Calculated properties

Q: What does r2SCAN meta-GGA give for stannite-type InZn<sub>2</sub>CuS<sub>4</sub>?
A: The dE_g/dT at 300 K is -0.38 meV/K, the zero-point renormalization of the band gap is -99 meV, the E<sub>g</sub>(300 K) − E<sub>g</sub>(static lattice) is -168 meV, the ΔE<sub>g</sub> (0 K → 300 K) is -69 meV and the mean ε<sub>∞</sub> is 6.60.

Task: estimate the r2SCAN meta-GGA result for CuAu-ordered Ga2AsP in P-4m2.
Answer: dE_g/dT due to thermal expansion at 300 K 0.05 meV/K, thermal-expansion term of the zero-point band-gap renormalisation 15 meV and thermal expansion (TE) correction to the static-lattice bandgap at 300 K 34 meV

Q: What does r2SCAN meta-GGA give for Hf<sub>3</sub>GeO<sub>8</sub> in I-42m, no. 121?
A: The (∂E<sub>g</sub>/∂T)_V at 300 K is -0.88 meV/K, the electron-phonon zero-point renormalization of the band gap (fixed lattice) is -522 meV and the electron-phonon renormalization of the band gap at 300 K (fixed lattice) is -670 meV.

Task: estimate the r2SCAN meta-GGA result for half-Heusler TiCoSb in F-43m.
Answer: dE_g/dT due to thermal expansion at 300 K -0.04 meV/K, thermal-expansion term of the zero-point band-gap renormalisation -6 meV and thermal expansion (TE) correction to the static-lattice bandgap at 300 K -14 meV